Calculated properties

## WLa2O6 in Pmn2_1, biaxially strained by -0.75% in the (001) plane
optB88-vdW results
hole conductivity effective mass (directional harmonic mean): 3.055 m0
strain energy Es: 1.100 meV atom⁻¹
average in-plane normal stress (+ tensile, − compressive): -1.503 GPa